vdW-DF2 gives the (10-10) surface of ZnPbF6 (R-3) (7.6 Å film) a calculated minimum direct energy gap of 0.787 eV.
HSE06 gives AgBiOSe (P4/nmm, No. 129) a calculated minimum direct energy gap of 1.320 eV.
PBEsol predicts that AuNa₂O₂Rb (Pnnm, No. 58) has a calculated minimum direct energy gap of 2.176 eV.
OFR2 predicts that a (112̄0)-oriented surface of MgO₃Zr (R3̄, No. 148) (10.7 Å thick) has a calculated minimum direct energy gap of 3.610 eV.
PBEsol predicts that the (100) surface of RbKMgH4 (I4mm) (8.1 Å film) has a calculated minimum direct energy gap of 2.666 eV.
HSE06+D3 gives a freestanding sheet of S₆Sn₂Te (P3̄1m, No. 162) (2-layer-thick film) a calculated minimum direct energy gap of 2.309 eV.
HSE06 gives a (112̄0)-oriented surface of In₂P₂Sr (R3̄m, No. 166) (8.2 Å thick) a calculated minimum direct energy gap of 1.022 eV.
HSE06 gives a (0 1 0)-oriented surface of Ag₃AuS₂ (Ibam, No. 72) (12.7 Å thick) a calculated minimum direct energy gap of 2.369 eV.